Computed values

## rhombohedral BiBaO<sub>3</sub>, shear strain of +3.6% between the [0001] and [11-20] directions
HSE results
shear stress τ: 1.476 GPa

## MoTa<sub>2</sub>O<sub>8</sub> (Cmm2, No. 35), shear strain of +4.5% between the [010] and [001] directions
GGA-PBEsol results
shear stress τ: 2.451 GPa

## high-temperature tetragonal NiLa<sub>2</sub>O<sub>4</sub>, shear strain of +3.6% between the [100] and [001] directions
BEEF-vdW results
remark: not the ground state; doubtful
shear stress τ: 2.108 GPa

## LiNb13O33 (C2/m), +0.75% shear strain between [100] and [010]
HSE results
shear stress τ: 0.123 GPa

## In<sub>2</sub>Au (Fm-3m, No. 225), shear strain of +5.4% between the [001] and [110] directions
HSE results
shear stress τ: 1.056 GPa

## C<sub>7</sub>H<sub>13</sub>ClN<sub>2</sub>O<sub>5</sub> (P2<sub>1</sub>/c, No. 14), shear strain of +1.2% between the [001] and [010] directions
DFT-LDA results
remark: doubtful: the cell isn't fully relaxed
shear stress τ: 0.042 GPa

## Ga<sub>2</sub>NSb (P3m1, No. 156), shear strain of +3% between the [1-100] and [0001] directions
GGA-PBEsol results
shear stress τ: 0.290 GPa

## InCuBa<sub>2</sub>O<sub>3</sub>S (P4/nmm, No. 129), shear strain of +1.5% between the [110] and [001] directions
PET-OMAD-S (machine-learned potential) results
shear stress τ: 0.638 GPa